Calculated properties

Y4S3O4 (Amm2), neutral V_Y center (site 3 of 3), 33-atom cell, chemical potentials of the pure elements / r²SCAN / ΔEf 11.92 eV
Au4Pd2Ca (I4/mmm), (101) facet, t_film = 12.7 Å / HSE12s / work function Φ 4.82 eV
RuLa2N3 (Immm), neutral V_N center (next to 2 Ru), 30-atom supercell / GGA-PBEsol / DOS within ~0.4 eV of EF 0.589 states/eV per atom
RbCl3 (P-1), (100) facet, t_film = 11.0 Å / r²SCAN / specific surface energy 0.07 J m⁻²